| Compound | Symmetry | System | Method | Remark | Result | experimental value |
|---|---|---|---|---|---|---|
| orthorhombic Ir5La2B4 | Fmmm | point defect Ag_Ir (site 2 of 3), 1/15 substitution | DFT-r2SCAN | - | density of states N(E) averaged over approximately EF ± 0.4 eV 0.334 states/eV per atom | - |
| tetragonal AlCo2Ge | P4/mmm | point defect Si_Ge, 1/8 substitution | DFT-HSE06 | - | energy of substitution -0.88 eV | - |
| rhombohedral Ga3In5As8 | R3 | point defect Al_Ga, 1/6 substitution | DFT-r2SCAN | - | energy of substitution -0.34 eV | - |
| cubic NbFr2Br6(110) surface | Fm-3m | 11.4 Å slab | HISS | - | density of states N(E) averaged over approximately EF ± 0.2 eV 0.558 states/eV per atom | - |
| hexagonal Sn2In3PdCa3(10-10) surface | P-62m | 13.1 Å slab | BEEF-vdW | doubtful: it includes the strain energy of another functional's geometry | surface energy 0.66 J m-2 | - |
| tetragonal SnNi6Se2(100) surface | I4mm | 5.5 Å slab | DFT-PBEsol | - | density of states N(E) averaged over approximately EF ± 0.2 eV 0.866 states/eV per atom | - |
| monoclinic SrSbO2Cl(110) surface | P21/m | 10.5 Å slab | HISS | - | calculated energy gap 4.72 eV | - |
| rhombohedral SnSrS3 | R-3 | - | r2SCAN+rVV10 | doubtful | electron band mass 0.35 m₀ | - |
| rhombohedral PbSnPd2F12 | R-3m | - | DFT-r2SCAN | doubtful: the cell and its end members may not have kept one structure | enthalpy of mixing ΔH_mix from the R-3m end members PdPbF6 and PdSnF6 0.037 meV atom⁻¹ | - |
| VLuO3 perovskite(001) surface | - | 10.3 Å slab | WC | - | density of states N(E) averaged over approximately EF ± 0.2 eV 0.446 states/eV per atom; DOS spin polarization near EF 100 %; largest atomic spin magnetic moment 1.813 Bohr magnetons | - |
| monoclinic Pb6S2SeTe3 | C2/m | - | PET-MAD-S 1.6 (machine-learned potential) | - | softest optical mode frequency at q = 0 (negative if unstable) 19.85 cm-1 | - |
| tetragonal PdFe4Hf5(101) surface | P4/mmm | 9.1 Å slab | DFT-HSE06 | doubtful: it includes the strain energy of another functional's geometry | surface energy 2.10 J m-2 | - |
| Sr3Co2O4Cl2 | I4/mmm | (101) surface, 7.6 Å film | DFT (LDA) | - | work function φ 4.23 eV | - |
| AlB2-type YB2 | P6/mmm | - | r2SCAN+SOC | - | density of states N(E) averaged over approximately EF ± 0.4 eV 0.296 states/eV per atom | - |
| tetragonal Mg4SiGe | P4/mmm | - | DFT-HSE06 | - | enthalpy of mixing ΔH_mix from the Fm-3m end members Mg2Ge and Mg2Si 0.171 meV atom⁻¹ | - |
| monoclinic Bi2BaO4 | C2/m | 2D sheet, 1-layer-thick film | HSE06+D3(BJ) | - | calculated Eg^dir 4.428 eV | - |
| In4Al4P7As | P2 | Sn substituting for P (site 3 of 5), 1 in 14 | DFT-HSE06 | - | calculated occupied-unoccupied gap 0.000 eV; largest atomic spin magnetic moment 0.263 Bohr magnetons | - |
| orthorhombic perovskite ScYO3(001) surface | - | 10.8 Å slab | HSE12 | - | calculated energy gap 5.29 eV | ScYO3 (amorphous): band gap 6.0 eV (film) |
| monoclinic BiSn2SbSe2S3 | Cm | - | DFT-r2SCAN | - | volume 27.8 Å3/atom | - |
| orthorhombic CuPt2Co2(010) surface | Imm2 | 7.2 Å slab | HISS | - | density of states N(E) averaged over approximately EF ± 0.2 eV 0.299 states/eV per atom; DOS spin polarization near EF -18.47 %; largest atomic spin magnetic moment 2.418 Bohr magnetons | - |
| cubic Li2O | Fm-3m | point defect Ag_Li, 1/32 substitution | LDA+U | - | calculated largest energy gap near the Fermi level 3.798 eV; calculated occupied-unoccupied gap 3.798 eV | undoped Li2O (Fm-3m): band gap 8.0 eV (single crystal) |
| NpO2F2 | R-3m | - | r2SCAN+D3(BJ) | - | largest atomic spin magnetic moment 0.790 Bohr magnetons | - |
| tetragonal AlAg2BSe4(100) surface | I-4 | 11.5 Å slab | DFT-PBEsol | - | average nearest-neighbor distance ⟨dNN⟩ 2.237 Å; distance between the top and bottom atomic planes of the slab 11.07 Å; shortest interatomic distance 2.018 Å | - |
| orthorhombic In2PdZr(001) surface | Cmcm | 6.9 Å slab | DFT-HSE06 | - | density of states N(E) averaged over approximately EF ± 0.2 eV 0.614 states/eV per atom | - |
| triclinic Sn2Cd2Ag4Te7Se | P1 | pair in the close arrangement | DFT-r2SCAN | - | binding energy Eb of the defect pair (negative for attraction) -0.010 eV | - |
| tetragonal In3TiZr4(100) surface | I4/mmm | 8.7 Å slab | DFT-PBEsol | - | calculated energy gap 0.00 eV | - |
| rhombohedral Al2Ga5P7 | R3m | neutral point defect v_Ga (site 5 of 5), 42 atoms per supercell, pure elements as reference | optB88-vdW | doubtful: it includes the strain energy of another functional's geometry | ΔEf 3.85 eV | - |
| Ba2SiO2S2 | P21/m | (010) surface, 15.1 Å film | DFT (LDA) | - | E_vac − E_VBM 5.61 eV | - |
| tetragonal TcRbCs2O4 | I-42m | - | TPSSh | doubtful: it includes the strain energy of another functional's geometry | enthalpy of mixing ΔH_mix from the I-42m end members Cs3TcO4 and Rb3TcO4 11.11 meV atom⁻¹ | - |
| monoclinic Zr2HfS3Se3 | Cm | - | HSE06+D3 | - | calculated energy gap 1.33 eV | - |
| NaAuO2 | Cmcm | (100) surface, 3.6 Å film | HISS | - | calculated energy gap 4.35 eV | - |
| orthorhombic In3Ag5 | Cmmm | - | BEEF-vdW | - | density of states N(E) averaged over approximately EF ± 0.4 eV 0.318 states/eV per atom | - |